Computed values

| Crystal | Space group | Case | Theory | Remark | Result |
|---|---|---|---|---|---|
| ZnPtAl5 | P4/mmm | with the lattice vectors of MgPtAl5 | LDA | - | density of states within about 0.2 eV of the Fermi level 0.376 states/eV per atom |
| oxygen | P42/mnm | - | rVV10 | - | volume 17.5 Å³ per atom |
| CuAg | P6/mmm | - | optB86b-vdW | without LO-TO splitting | top optical phonon 246 cm⁻¹ |
| majindeite (Mg2Mo3O8) | - | - | HSE06 | doubtful: the cells may differ in a second way, such as a distortion that only some of them made, so their differences needn't come from the stated change | energy of formation -2.20 eV per atom |
| ordered Hf0.5Zr0.5STe | Cm | - | rev-vdW-DF2 | - | energy of formation -1.35 eV per atom |
| Sr2CuO4 | I4/mmm | - | PBEsol | without LO-TO splitting | top optical phonon 561 cm⁻¹ |
| HfTa3CN3 | P3m1 | - | PBEsol | without LO-TO splitting | top optical phonon 724 cm⁻¹ |
| La2Cu2In | Immm | - | r2SCAN | - | calculated band gap 0.00 eV |
| NaGaAs | C2/m | - | PBEsol | without LO-TO splitting | top optical phonon 257 cm⁻¹ |
| Hf2CN4 | P-3m1 | - | PBEsol | - | energy of formation -1.25 eV per atom |
| ScHfRuNi | F-43m | - | SOGGA | - | volume 15.7 Å³ per atom |
| ordered Ge0.375Si0.625 | R3m | ε_[0001] = -1.6%, uniaxial | HSE12s | - | calculated band gap 0.90 eV |
| AuCuIn2O4 | P-6m2 | - | SCAN0 | - | calculated band gap 2.17 eV |
| In2GaAsPSb | Cm | - | PET-MAD-S 1.6 (machine-learned potential) | - | volume 27.4 Å³ per atom |
| diiron silicide | P-3m1 | - | AM05 | - | volume 10.4 Å³ per atom |
| Pt5Au | P4/mmm | - | HSE06 | - | energy of formation 0.01 eV per atom |